Simulation summary

| Compound | Symmetry | System | Functional | Average nearest-neighbor distance [Å] | Separation of the film's two opposite outermost atomic planes [Å] | Closest atom–atom distance [Å] |
|---|---|---|---|---|---|---|
| YBiO3 | R-3, No. 148 | (0001) facet, film thickness 9.8 Å | DFT-HSE06 | 2.202 | 7.524 | 2.121 |